Calculated properties

PBEsol predicts that Fe2SbAsS2 (space group P2_1) has an energy of mixing from FeSbS and FeAsS in the P21/c structure of 26.95 meV/atom.